Calculated properties

At the r2SCAN level, GeV$_{7}$W$_{2}$ (No. 65) shows an E$_{f}$ of -0.13 eV per atom.
At the r2SCAN level, EuNaNb$_{2}$O$_{6}$ (No. 225) (remark: the magnetic order is undecided) shows a magnetization M of 0.69 μB/atom.
According to r2SCAN+D4, W3Se2S14 (P1) has a shear elastic modulus of 12 GPa and a Young's modulus (Y) of 32 GPa.
At the r2SCAN level, O$_{3}$ScSr$_{2}$ (No. 107) shows a compression modulus of 84 GPa.
At the r2SCAN+rVV10 level, Co$_{2}$FeSe$_{3}$ (No. 11) shows a site magnetic moment (max.) of 3.22 μB, a μ$_{0M}$ of 0.00 T and a FM stabilisation energy against the most favourable competing order of -164 meV per magnetic atom.
According to r2SCAN, CuNi$_{4}$Pd$_{5}$ (No. 123) has a computed band gap of 0.00 eV.
According to r2SCAN+rVV10, Sr3WP4 (P21/c) has a magnetization M of 0.00 μB/atom.
According to r2SCAN+U, FeKO$_{2}$ (No. 33) has a shear elastic modulus of 22 GPa and a Young's modulus (Y) of 58 GPa.